Calculated properties

r2SCAN+U predicts that Cu2Mg3O10As2 in P-1, #2 has a net moment of 0.00 μB per atom.

r2SCAN+U predicts that the (10-11) surface of Mn2SrF6 in P-31m, #162 has a surface energy of 0.49 J/m².